Calculated properties

Within HSE06+rVV10 on r2SCAN+rVV10 geometries, Bi single atom on freestanding graphene with a V_6 hole (one C6 ring removed) edged by 6 substitutional N atoms (remark: the same calculation in r2SCAN+rVV10 missed its lab check) is found to have an E_ads at the most favorable site, referenced to the isolated atom, positive for binding of 3.84 eV and an energy at the global minimum site vs. adatom on the pristine sheet of -3.65 eV.
Within PBEsol, interstitial H in diamond cubic Si in Fd-3m (in the lowest form on its migration path) (remark: the same calculation in r2SCAN missed its lab check) is found to have an Ω_rel for q = +1 with E_F at the valence-band maximum of 9.5 Å3 and a relaxation volume ΔV_rel of the +1 charge state, Fermi energy at the conduction band edge of 6.5 Å3.
Within RPBE on rescaled rev-vdW-DF2 geometries, Ti_Ni in FM Ni(111) (site depth 4.0 Å) (remark: the same calculation in rev-vdW-DF2 missed its lab check on pure metals) is found to have an incorporation energy of Ti in place of Ni with respect to crystalline Ti and ferromagnetic crystalline Ni of -1.39 eV.
the cleavage of the Ge–O bond by NH3 in water for the Ge(OH)3-OGe(OH)3 cluster model of GeO2 (3 further explicit waters, etchant at 1 mol/L, associative path) was studied in r2SCAN-D4/SMD//B3LYP-D4 (remark: this method missed its lab check), where its ΔG of the reactant complex vs. separated reactants (25 °C) equals -3.3 kJ mol⁻¹, its activation free energy from the separated reactants to the first transition state (Ge–N bond formation) at 25 °C equals 20.6 kJ mol⁻¹, its G_rel of the 1st intermediate (adduct, T = 25 °C, referenced to separated reactants) equals -7.6 kJ mol⁻¹, its ΔG of TS2 vs. separated reactants (Ge–O formation, 25 °C) equals 22.3 kJ mol⁻¹, its ΔG of the second intermediate vs. separated reactants (adduct, 25 °C) equals 12.7 kJ mol⁻¹ and its relative free energy of TS3 (2 H transfers, 25 °C, isolated reactants = 0) equals 36.1 kJ mol⁻¹.